Calculated properties

fcc Ru, (311) surface, 9.2-Å-thick slab by DFT (PBE) => workfunction 4.4 eV; vs experiment: Ru (hexagonal close packed, P63/mmc): work function = 4.71 eV
Nb3TaP3N in No. 6 by PET-OMat-S (machine-learned potential) => average volume per atom 15 Å^3/atom
AlN, freestanding sheet by hybrid DFT (HSE06) => conduction band minimum below the vacuum level 2.1 eV
CoIrSi2 in No. 4 by PET-OMat-S (machine-learned potential) => Voigt–Reuss–Hill shear modulus 80.13 GPa, Hill-averaged Young's modulus 215.7 GPa, νH 0.346, isotropic aggregate VP 5.734 km s⁻¹, speed of sound (shear waves, polycrystal) 2.781 km s⁻¹, Debye temperature from elastic constants 402.9 K
KY2AgO4 in C2/m, (010) surface, 3.4 Å film by DFT (PBEsol) => E_vac − E_VBM 3.8 eV
zincblende MgSe in No. 216, (110) surface, 10.5-Å-thick slab by HSE06@PBE => calculated energy gap 3.7 eV; vs experiment: bulk MgSe (zincblende, F-43m): band gap = 4.0 eV
TlCsCl3 in No. 225 by DFT (PBEsol) => formation energy per atom -1.4 eV atom⁻¹
AgCoAl in I4mm, (100) surface, 5.8 Å film by PET-OMat-S (machine-learned potential) => surface energy σ 1.5 J/m^2